{"compound": "tetragonal Ga2MgSiN4", "space_group": "I-42m, #121", "method": "DFT (r2SCAN)", "electron effective mass for density of states calculations [mₑ]": 0.28, "CB effective density of states at 300 K [cm⁻³]": 3.7e+18, "energy of the next conduction band above the lowest one [eV]": 0.56, "valence-band hole effective mass [mₑ]": 1.2, "density-of-states mass md* for holes [mₑ]": 1.9, "effective density of states in the valence band at 300 K [cm⁻³]": 6.6e+19}
{"compound": "triclinic C12H11N5O6S", "space_group": "P-1, #2", "method": "r²SCAN+rVV10", "electron effective mass for density of states calculations [mₑ]": 6.6, "CB effective density of states at 300 K [cm⁻³]": 4.2e+20, "energy of the next conduction band above the lowest one [eV]": 0.04, "valence-band hole effective mass [mₑ]": 8.4, "density-of-states mass md* for holes [mₑ]": 8.5, "effective density of states in the valence band at 300 K [cm⁻³]": 6.2e+20}
{"compound": "triclinic C7H15B10CoS2", "space_group": "P-1, #2", "method": "r²SCAN+rVV10", "electron effective mass for density of states calculations [mₑ]": 12, "CB effective density of states at 300 K [cm⁻³]": 9.8e+20, "energy offset of the next same-spin conduction band [eV]": 0.08, "absolute energy difference between the majority- and minority-spin conduction band edges [eV]": 0.32, "density-of-states mass md* for holes [mₑ]": 12, "effective density of states in the valence band at 300 K [cm⁻³]": 1.1e+21}
{"compound": "U2Se3S", "space_group": "C2/m", "method": "r²SCAN+rVV10", "electron effective mass for density of states calculations [mₑ]": 6.1, "CB effective density of states at 300 K [cm⁻³]": 3.8e+20, "energy offset of the next same-spin conduction band [eV]": 0.02, "valence-band hole effective mass [mₑ]": 5.9, "density-of-states mass md* for holes [mₑ]": 4.8, "effective density of states in the valence band at 300 K [cm⁻³]": 2.6e+20}
{"compound": "rhombohedral AmFrF6", "space_group": "R-3, #148", "method": "DFT (r2SCAN)", "electron effective mass for density of states calculations [mₑ]": 18, "CB effective density of states at 300 K [cm⁻³]": 1.9e+21, "energy offset of the next same-spin conduction band [eV]": 0.13, "absolute energy difference between the majority- and minority-spin conduction band edges [eV]": 1.59, "density-of-states mass md* for holes [mₑ]": 43, "effective density of states in the valence band at 300 K [cm⁻³]": 7.1e+21}
{"compound": "tetragonal BaLaCuO5B", "space_group": "P4bm, #100", "method": "DFT (r2SCAN)", "electron effective mass for density of states calculations [mₑ]": 1.8, "CB effective density of states at 300 K [cm⁻³]": 6.2e+19, "energy offset of the next same-spin conduction band [eV]": 3.66, "valence-band hole effective mass [mₑ]": 0.62, "density-of-states mass md* for holes [mₑ]": 2.3, "effective density of states in the valence band at 300 K [cm⁻³]": 9e+19}
{"compound": "monoclinic Sm2LaK3S6", "space_group": "C2/m, #12", "method": "r²SCAN+rVV10", "electron effective mass for density of states calculations [mₑ]": 1.4, "CB effective density of states at 300 K [cm⁻³]": 4.2e+19, "energy of the next conduction band above the lowest one [eV]": 0.40, "valence-band hole effective mass [mₑ]": 1.1, "density-of-states mass md* for holes [mₑ]": 1.9, "effective density of states in the valence band at 300 K [cm⁻³]": 6.6e+19}
{"compound": "monoclinic Ac2CeCaP4", "space_group": "P2/m, #10", "method": "r²SCAN+rVV10", "electron effective mass for density of states calculations [mₑ]": 0.59, "CB effective density of states at 300 K [cm⁻³]": 1.1e+19, "energy of the next conduction band above the lowest one [eV]": 0.15, "valence-band hole effective mass [mₑ]": 0.73, "density-of-states mass md* for holes [mₑ]": 1.1, "effective density of states in the valence band at 300 K [cm⁻³]": 3.1e+19}
{"compound": "triclinic C5H10N2O8Zn", "space_group": "P-1, #2", "method": "r²SCAN+rVV10", "electron effective mass for density of states calculations [mₑ]": 5.1, "CB effective density of states at 300 K [cm⁻³]": 2.9e+20, "energy of the next conduction band above the lowest one [eV]": 0.24, "valence-band hole effective mass [mₑ]": 18, "density-of-states mass md* for holes [mₑ]": 11, "effective density of states in the valence band at 300 K [cm⁻³]": 9.1e+20}
{"compound": "tetragonal MnKCl3", "space_group": "P4/mbm, #127", "method": "r²SCAN+U", "electron effective mass for density of states calculations [mₑ]": 1.7, "CB effective density of states at 300 K [cm⁻³]": 5.4e+19, "energy offset of the next same-spin conduction band [eV]": 0.00, "valence-band hole effective mass [mₑ]": 6.1, "density-of-states mass md* for holes [mₑ]": 14, "effective density of states in the valence band at 300 K [cm⁻³]": 1.4e+21}
{"compound": "triclinic SnNi2Na3O6", "space_group": "P-1, #2", "method": "r²SCAN+U", "electron effective mass for density of states calculations [mₑ]": 5.4, "CB effective density of states at 300 K [cm⁻³]": 3.2e+20, "energy offset of the next same-spin conduction band [eV]": 0.02, "absolute energy difference between the majority- and minority-spin conduction band edges [eV]": 1.89, "valence-band hole effective mass [mₑ]": 4.4, "density-of-states mass md* for holes [mₑ]": 4.5}
{"compound": "CuIn5Se4S4", "space_group": "P-42m", "method": "r²SCAN+rVV10", "electron effective mass for density of states calculations [mₑ]": 0.15, "CB effective density of states at 300 K [cm⁻³]": 1.4e+18, "energy of the next conduction band above the lowest one [eV]": 1.19, "valence-band hole effective mass [mₑ]": 3.6, "density-of-states mass md* for holes [mₑ]": 5.9, "effective density of states in the valence band at 300 K [cm⁻³]": 3.6e+20}
{"compound": "SrRhIrP2", "space_group": "P3221", "method": "DFT (r2SCAN)", "electron effective mass for density of states calculations [mₑ]": 3.0, "CB effective density of states at 300 K [cm⁻³]": 1.3e+20, "energy of the next conduction band above the lowest one [eV]": 0.01, "valence-band hole effective mass [mₑ]": 0.85, "density-of-states mass md* for holes [mₑ]": 2.8, "effective density of states in the valence band at 300 K [cm⁻³]": 1.1e+20}
{"compound": "tetragonal PdAc2RaO5", "space_group": "P4/mbm, #127", "method": "DFT (r2SCAN)", "electron effective mass for density of states calculations [mₑ]": 15, "CB effective density of states at 300 K [cm⁻³]": 1.4e+21, "energy of the next conduction band above the lowest one [eV]": 0.00, "valence-band hole effective mass [mₑ]": 3.5, "density-of-states mass md* for holes [mₑ]": 5.8, "effective density of states in the valence band at 300 K [cm⁻³]": 3.5e+20}
{"compound": "tetragonal ZrPbO4", "space_group": "I4_1/a, #88", "method": "DFT (r2SCAN)", "electron effective mass for density of states calculations [mₑ]": 0.43, "CB effective density of states at 300 K [cm⁻³]": 7.1e+18, "energy of the next conduction band above the lowest one [eV]": 1.29, "valence-band hole effective mass [mₑ]": 4.0, "density-of-states mass md* for holes [mₑ]": 4.5, "effective density of states in the valence band at 300 K [cm⁻³]": 2.4e+20}
{"compound": "TaRhGe", "space_group": "F-43m", "method": "DFT (r2SCAN)", "electron effective mass for density of states calculations [mₑ]": 0.67, "CB effective density of states at 300 K [cm⁻³]": 1.4e+19, "energy of the next conduction band above the lowest one [eV]": 0.40, "valence-band hole effective mass [mₑ]": 0.95, "density-of-states mass md* for holes [mₑ]": 5.5, "effective density of states in the valence band at 300 K [cm⁻³]": 3.3e+20}
{"compound": "wolframite-type MnReO4", "space_group": "P2/c", "method": "r²SCAN+U", "electron effective mass for density of states calculations [mₑ]": 4.5, "CB effective density of states at 300 K [cm⁻³]": 2.4e+20, "energy offset of the next same-spin conduction band [eV]": 0.08, "valence-band hole effective mass [mₑ]": 2.5, "density-of-states mass md* for holes [mₑ]": 2.6, "effective density of states in the valence band at 300 K [cm⁻³]": 1e+20}
{"compound": "Ag2Ta4O11", "space_group": "R-3c", "method": "DFT (r2SCAN)", "electron effective mass for density of states calculations [mₑ]": 0.53, "CB effective density of states at 300 K [cm⁻³]": 9.8e+18, "energy of the next conduction band above the lowest one [eV]": 0.39, "valence-band hole effective mass [mₑ]": 4.3, "density-of-states mass md* for holes [mₑ]": 9.1, "effective density of states in the valence band at 300 K [cm⁻³]": 6.9e+20}
{"compound": "tetragonal FeNaAs", "space_group": "P4/nmm, #129", "method": "DFT (r2SCAN)", "electron effective mass for density of states calculations [mₑ]": 2.8, "CB effective density of states at 300 K [cm⁻³]": 1.2e+20, "energy offset of the next same-spin conduction band [eV]": 0.07, "valence-band hole effective mass [mₑ]": 0.90, "density-of-states mass md* for holes [mₑ]": 2.0, "effective density of states in the valence band at 300 K [cm⁻³]": 7e+19}
{"compound": "C10H9ClO2", "space_group": "P-1", "method": "r²SCAN+rVV10", "electron effective mass for density of states calculations [mₑ]": 7.2, "CB effective density of states at 300 K [cm⁻³]": 4.8e+20, "energy of the next conduction band above the lowest one [eV]": 0.09, "valence-band hole effective mass [mₑ]": 4.0, "density-of-states mass md* for holes [mₑ]": 7.2, "effective density of states in the valence band at 300 K [cm⁻³]": 4.9e+20}
{"compound": "monoclinic CeCsS3", "space_group": "C2/m, #12", "method": "r²SCAN+rVV10", "electron effective mass for density of states calculations [mₑ]": 32, "CB effective density of states at 300 K [cm⁻³]": 4.6e+21, "energy of the next conduction band above the lowest one [eV]": 0.00, "valence-band hole effective mass [mₑ]": 4.8, "density-of-states mass md* for holes [mₑ]": 5.4, "effective density of states in the valence band at 300 K [cm⁻³]": 3.1e+20}
{"compound": "monoclinic Ir3Ta2MgSb3", "space_group": "Cc, #9", "method": "DFT (r2SCAN)", "electron effective mass for density of states calculations [mₑ]": 0.62, "CB effective density of states at 300 K [cm⁻³]": 1.2e+19, "energy of the next conduction band above the lowest one [eV]": 0.58, "valence-band hole effective mass [mₑ]": 1.8, "density-of-states mass md* for holes [mₑ]": 5.0, "effective density of states in the valence band at 300 K [cm⁻³]": 2.8e+20}
{"compound": "Tl2Hg(SeO3)2", "space_group": "R-3m", "method": "DFT (r2SCAN)", "electron effective mass for density of states calculations [mₑ]": 1.5, "CB effective density of states at 300 K [cm⁻³]": 4.6e+19, "energy of the next conduction band above the lowest one [eV]": 1.19, "valence-band hole effective mass [mₑ]": 1.8, "density-of-states mass md* for holes [mₑ]": 4.0, "effective density of states in the valence band at 300 K [cm⁻³]": 2e+20}
{"compound": "monoclinic Pu2NaRbBr8", "space_group": "P2/m, #10", "method": "r²SCAN+rVV10", "electron effective mass for density of states calculations [mₑ]": 19, "CB effective density of states at 300 K [cm⁻³]": 2e+21, "energy offset of the next same-spin conduction band [eV]": 0.17, "density-of-states mass md* for holes [mₑ]": 29, "effective density of states in the valence band at 300 K [cm⁻³]": 3.9e+21, "E(VB) − E(VB−1) in the spin channel of the valence-band maximum [eV]": 0.09}